DFT results

K4U3TiO12 in I4/mmm, #139
functional: r2SCAN+U
density of states effective mass for electrons: 24 m0
effective density of states in the conduction band at 300 K: 3e+21 cm⁻³
gap to the next-higher conduction band in the same spin channel: 0.41 eV
density-of-states mass md* for holes: 25 m0
effective density of states at the valence band edge at 300 K: 3.2e+21 cm⁻³
separation of the two highest valence bands in the VBM spin channel: 0.83 eV

Hf2Pd3 in Cmcm, #63
functional: r2SCAN
distance between the nearest hafnium and palladium atoms: 2.73 Å

C6H8O6U in P-1, #2
functional: r2SCAN+rVV10
bulk/shear modulus ratio: 1.86
vl: 3.22 km s⁻¹
transverse wave speed cT: 1.80 km s⁻¹
average acoustic velocity: 2.01 km s⁻¹
Debye temperature: 276 K
lower limit of lattice thermal conductivity: 0.81 W m-1 K-1

SrCuZn6 in P4/mmm, #123
functional: r2SCAN
Im ε_inter at ħω = 0.5 eV: 82
Im ε_inter at ħω = 0.75 eV: 58
Im ε_inter at ħω = 1 eV: 46
Im ε_inter at ħω = 1.25 eV: 40
Im ε_inter at ħω = 1.5 eV: 28
Im ε_inter at ħω = 2 eV: 10

As2OS2 in P-1, #2
functional: r2SCAN+rVV10
average QTAIM charge of As: 1.22 e
average QTAIM charge of O: -1.19 e
average QTAIM charge of S: -0.62 e

VS2I2 in P-1, #2
functional: r2SCAN+rVV10
closest S–S contact distance: 1.99 Å
distance between the nearest vanadium and sulfur atoms: 2.39 Å
distance between the nearest vanadium and iodine atoms: 2.85 Å

K2USnO6 in Fm-3m, #225
functional: r2SCAN
principal EFG component Vzz at the K site: 0.00 ×10²¹ V/m²
principal EFG component Vzz at the U site: 0.00 ×10²¹ V/m²
principal EFG component Vzz at the Sn site: 0.00 ×10²¹ V/m²
principal EFG component Vzz at the O site: 6.72 ×10²¹ V/m²
EFG asymmetry (O): 0.00
O quadrupolar coupling constant CQ (absolute value): 4.16 MHz

FeIrO5 in P-1, #2
functional: r2SCAN+U
distance between the nearest iridium and oxygen atoms: 1.81 Å
distance between the nearest iron and oxygen atoms: 1.92 Å